Simulation summary

When the reaction SiOC(CH3)(CHC(CH3)(O))* → acac* + Si* on Ru(10-11) (acac: acetylacetonate) is calculated with rev-vdW-DF2 (remark: this method missed its lab check), the activation energy (E_a) relative to the adsorbed reactant state is 1.00 eV.